First-principles data

La2GeAs in No. 63 by r2SCAN+rVV10 -> magnitude of C_Q(As) 12.3 MHz, highest ν_NQR(As) 6.18 MHz
K6Si2O7 in P21/c by DFT-r2SCAN -> elastic stiffness constant C46 1.4 GPa